1. Sn₂Ag₂Ca₂Sr [R-3m]: r2SCAN meta-GGA volume 29 Å³/atom
2. C3HO6Tb [Pnma]: r2SCAN+rVV10 (remark: 4f levels left out) energy above hull 73 meV/atom, density 4.04 g/cm³